{"formula": "monoclinic ZrO2", "sg": "No. 14", "case": "defect pair of F at an interstitial site and a F-on-O substitution, charge +1, spin 1/2, on the O site with 3 Zr at a mean 2.09 Å, about C1 symmetry, nucleus: Zr with 7 O at 2.05 to 2.27 Å, 3.53 Å from the atom with the most spin", "xc": "HSE06", "remark": "the isotropic part is numerically unsure by about 3 MHz; the isotropic part lacks core polarization", "smallest-magnitude principal value of the ⁹¹Zr hyperfine tensor [MHz]": 1.37, "⁹¹Zr principal hyperfine coupling constant of intermediate magnitude [MHz]": 1.68, "largest-magnitude principal value of the ⁹¹Zr hyperfine tensor [MHz]": 1.74}